Q: What does DFT-PBEsol give for ScNb$_2$Si (P4/mmm, #123) (at the lattice parameters of ScNb$_2$Al)?
A: The ρ$_{0λ}$ along c is 14.44 10⁻¹⁶ Ω m².

Task: estimate the DFT-r2SCAN result for BaPtGaSn$_2$ (I4mm, #107).
Answer: ρ$_{0λ}$ along c 20.48 10⁻¹⁶ Ω m²

Task: estimate the DFT-r2SCAN result for Ag$_3$IrAu$_2$ (P4/mmm, #123).
Answer: ρ$_{0λ}$ along c 24.18 10⁻¹⁶ Ω m²

Q: What does DFT-r2SCAN give for BaCaAuGa (R3m, #160) (at the lattice parameters of BaCaIrGa)?
A: The ρ$_{0λ}$ along c is 27.61 10⁻¹⁶ Ω m².

Q: What does DFT-r2SCAN give for Hf$_2$Pt$_3$Al (R$\bar{3}$m, #166)?
A: The ρ$_{0λ}$ along c is 13.57 10⁻¹⁶ Ω m².

Q: What does DFT-r2SCAN give for LaTa$_2$Ir$_2$ (I4/mmm, #139)?
A: The ρ$_{0λ}$ along c is 20.06 10⁻¹⁶ Ω m².

Q: What does DFT-PBEsol give for Hf3C2 (R3m)?
A: The ρ$_{0λ}$ along c is 30.66 10⁻¹⁶ Ω m².

Q: What does DFT-r2SCAN give for Ag2AuIn (R3m) (on the lattice of Ag2ZnIn)?
A: The ρ$_{0λ}$ along c is 11.72 10⁻¹⁶ Ω m².

Q: What does DFT-r2SCAN give for Zr$_3$NbZn$_2$ (P4/mmm, #123)?
A: The ρ$_{0λ}$ along c is 24.45 10⁻¹⁶ Ω m².

Task: estimate the DFT-PBEsol result for CaZn$_2$SnSi (I$\bar{4}$m2, #119).
Answer: ρ$_{0λ}$ along c 114.2 10⁻¹⁶ Ω m²

Task: estimate the DFT-r2SCAN result for CaCu$_2$Au$_3$ (P6/mmm, #191).
Answer: ρ$_{0λ}$ along c 8.959 10⁻¹⁶ Ω m²

Q: What does DFT-PBEsol give for Sc$_2$O (P6$_3$mc, #186)?
A: The ρ$_{0λ}$ along c is 14.59 10⁻¹⁶ Ω m².

Task: estimate the DFT-r2SCAN result for SrRu$_2$BGe$_2$ (P4/mmm, #123).
Answer: ρ$_{0λ}$ along c 17.79 10⁻¹⁶ Ω m²

Task: estimate the DFT-r2SCAN result for LaAl2SiSn (P3m1) (remark: doubtful: two programs disagree under PBEsol).
Answer: ρ$_{0λ}$ along c 119.6 10⁻¹⁶ Ω m²

Task: estimate the DFT-r2SCAN result for W$_4$Ag (I4/mmm, #139).
Answer: ρ$_{0λ}$ along c 11.29 10⁻¹⁶ Ω m²

Q: What does DFT (LDA) give for AlB2-type yttrium diboride (P6/mmm, #191)?
A: The ρ$_{0λ}$ along c is 14.12 10⁻¹⁶ Ω m².

Task: estimate the DFT-r2SCAN result for Ir5Cu (P4/mmm).
Answer: ρ$_{0λ}$ along c 6.834 10⁻¹⁶ Ω m²

Task: estimate the DFT-PBEsol result for Hf$_2$NbSi (P4/mmm, #123) (at the lattice parameters of Hf$_2$NbGa) (remark: doubtful).
Answer: ρ$_{0λ}$ along c 18.77 10⁻¹⁶ Ω m²

Task: estimate the DFT-r2SCAN result for BaGe$_2$Sn$_3$ (P6/mmm, #191).
Answer: ρ$_{0λ}$ along c 9.464 10⁻¹⁶ Ω m²

Task: estimate the DFT-PBEsol result for MgZn4 (I4/m) (on the lattice of MgAl4).
Answer: ρ$_{0λ}$ along c 7.364 10⁻¹⁶ Ω m²

Q: What does DFT-PBEsol give for LaIr2Al2 (I4/mmm) (on the lattice of LaIr2Ga2)?
A: The ρ$_{0λ}$ along c is 8.173 10⁻¹⁶ Ω m².

Task: estimate the DFT-PBEsol result for Ag$_4$CuIn (P3m1, #156).
Answer: ρ$_{0λ}$ along c 11.57 10⁻¹⁶ Ω m²

Task: estimate the DFT-r2SCAN result for SrPt$_2$B$_2$C (I4/mmm, #139).
Answer: ρ$_{0λ}$ along c 23.01 10⁻¹⁶ Ω m²

Task: estimate the optPBE-vdW result for SrMg$_3$La$_2$ (P4/mmm, #123).
Answer: ρ$_{0λ}$ along c 24.59 10⁻¹⁶ Ω m²

Task: estimate the DFT-PBEsol result for ScTa$_5$ (P$\bar{6}$2m, #189).
Answer: ρ$_{0λ}$ along c 8.999 10⁻¹⁶ Ω m²

Task: estimate the DFT-r2SCAN result for LaCoSi$_3$ (I4mm, #107).
Answer: ρ$_{0λ}$ along c 19.17 10⁻¹⁶ Ω m²

Task: estimate the DFT-r2SCAN result for Cu$_2$Ag (P4/nmm, #129).
Answer: ρ$_{0λ}$ along c 7.925 10⁻¹⁶ Ω m²

Q: What does DFT-r2SCAN give for BaCu$_2$Ga$_2$ (I4/mmm, #139)?
A: The ρ$_{0λ}$ along c is 25.83 10⁻¹⁶ Ω m².

Q: What does DFT-r2SCAN give for RuCuAl$_2$ (R3m, #160)?
A: The ρ$_{0λ}$ along c is 8.379 10⁻¹⁶ Ω m².

Q: What does DFT-PBEsol give for Zr$_4$MgSn (I422, #97) (at the lattice parameters of Zr$_4$AlSn)?
A: The ρ$_{0λ}$ along c is 13.78 10⁻¹⁶ Ω m².

Q: What does DFT-r2SCAN give for eta-Hf3N2 (R-3m)?
A: The ρ$_{0λ}$ along c is 16.50 10⁻¹⁶ Ω m².

Q: What does DFT-r2SCAN give for Pd$_2$Au$_2$Sn (I4/mmm, #139) (at the lattice parameters of Pd$_2$Au$_2$Al)?
A: The ρ$_{0λ}$ along c is 11.83 10⁻¹⁶ Ω m².